{"compound": "rhombohedral MgCN₂", "space_group": "R3̄m", "method": "r2SCAN meta-GGA", "average volume per atom [Å^3/atom]": 10.9}
{"compound": "tetragonal Hf₃Te₂", "space_group": "I4/mmm", "method": "vdW-DF2", "average volume per atom [Å^3/atom]": 27.9}